Computed values

crystal	symmetry	method	remark	result
SnGd$_3$N	Pm$\bar{3}$m	DFT (r2SCAN)	the magnetic order is undecided	net magnetic moment μ 0.00 μ_B/atom
CdS(11$\bar{2}$0)	P6$_3$mc	DFT (r2SCAN)	-	E$_{surf}$ 0.46 J/m2
Y6MgFe2	Immm	DFT (r2SCAN)	-	E$_f$ 0.03 eV/atom
BiSc$_3$Nb$_4$P$_8$O$_{48}$S$_4$	P1	an optimally tuned hybrid (PBE-based)	-	tuned SR EXX fraction 34.0 %; position variance ⟨r²⟩ − ⟨r⟩² of the tuning Wannier function 0.88 Å²